Calculated properties

* rhombohedral VCo₃Si₄ (vanadium cobalt silicide) (space group R3): PBEsol bulk modulus 209 GPa
* orthorhombic PbSi₇C₂Ge₆ (space group Imm2): HSE06 theoretical band gap 0.00 eV
* hexagonal CsCaAt₃ (space group P6₃/mmc): AM05+SOC formation energy -1.27 eV/atom
* tetragonal intermetallic Sc₃Ni₂Cd (space group P4/mmm): PBEsol (remark: without LO-TO splitting) highest zone-center phonon frequency 259 cm-1